Calculated properties

formula & case & theory & remark & result \\
\hline
Si on the Ti site at the (011) twin boundary in C54 TiSi2 & most stable site, one antisite atom per 1.13 nm², with a the shortest axis and c the longest & r²SCAN & - & shortest Si-Si distance from the antisite atom 2.44 Å; shortest Si-Ti distance from the antisite atom 2.74 Å; Bader charge of the Si antisite atom -0.10 e; Voronoi volume of the Si antisite atom 16.0 Å³ \\
Si_Mo substitutional defect at the coincidence-site interface of tetragonal-phase MoSi2(110) and Ti-terminated TiN(111) & most stable site, one antisite atom per 0.71 nm², matched at 4:9 surface cells, rotated by 0.1°, TiN strained by 0.9% and 0.6% & r²SCAN & an idealized interface, with no sites tried inside the TiN & shortest Si-Si distance from the antisite atom 2.35 Å; shortest Si-Ti distance from the antisite atom 2.58 Å; shortest Si-Mo distance from the antisite atom 2.86 Å; Bader charge of the Si antisite atom -0.51 e; Hirshfeld magnetic moment of the Si antisite atom 0.00 μB; Voronoi volume of the Si antisite atom 14.3 Å³ \\
Si replacing W at the coincidence heterointerface of the tetragonal polymorph of WSi2, (110) face, and the Ta-terminated (0001) face of WC-prototype TaN & most stable site, one antisite atom per 0.71 nm², matched at 4:9 surface cells, rotated by 0.2°, TaN strained by 3.1% and 2.3% & r²SCAN & an idealized interface, with no sites tried inside the TaN & shortest Si-Si distance from the antisite atom 2.36 Å; shortest Si-Ta distance from the antisite atom 2.68 Å; shortest Si-W distance from the antisite atom 2.85 Å; Bader charge of the Si antisite atom -0.45 e; Voronoi volume of the Si antisite atom 14.5 Å³ \\
Si substituting for Co at the coincidence interface of Si-terminated CoSi2(111) with Ti(0001) & most stable site, one antisite atom per 0.86 nm², matched at 7:12 surface cells, rotated by 10.9°, Ti strained by -2.2% and -2.2% & r²SCAN & an idealized interface, with no sites tried inside the Ti; the partner has distorted; the host has moments that may be an artifact; the interface was relaxed in a higher electronic state & shortest Si-Si distance from the antisite atom 2.36 Å; shortest Si-Ti distance from the antisite atom 2.50 Å; Bader charge of the Si antisite atom -0.72 e; Hirshfeld magnetic moment of the Si antisite atom 0.01 μB; Voronoi volume of the Si antisite atom 13.1 Å³ \\
Si substituting for Mo at the metastable form of the coincidence interface of tetragonal MoSi2(110) with O-terminated α-quartz SiO2(0001) & most stable site, one antisite atom per 1.59 nm², matched at 9:7 surface cells, rotated by 19°, SiO2 strained by 4.4% and 4% & r²SCAN & an idealized interface, with no sites tried inside the SiO2; the partner has distorted; the clean interface may be only metastable; the host has moments that may be an artifact & shortest Si-Si distance from the antisite atom 2.58 Å; shortest Si-Mo distance from the antisite atom 2.60 Å; shortest Si-O distance from the antisite atom 3.41 Å; Bader charge of the Si antisite atom -0.01 e; Voronoi volume of the Si antisite atom 16.4 Å³ \\
Si substituting for W at the coincidence interface of tetragonal WSi2(110) with Si-terminated 3C-SiC(111) & most stable site, one antisite atom per 0.71 nm², matched at 4:9 surface cells, rotated by 0.2°, SiC strained by -1.7% and -2.5% & r²SCAN & an idealized interface, with no sites tried inside the SiC & shortest Si-Si distance from the antisite atom 2.44 Å; shortest Si-W distance from the antisite atom 2.82 Å; Bader charge of the Si antisite atom -0.22 e; Voronoi volume of the Si antisite atom 15.3 Å³ \\